First-principles data

Pd8Ag in I4/mmm
functional: r²SCAN
magnetisation μ_0M: 0.16 T
electron spin polarisation at ε_F: -25 %

Rb₂MnS₃ in Cmce, no. 64
functional: r2SCAN+rVV10
magnetisation μ_0M: 0.20 T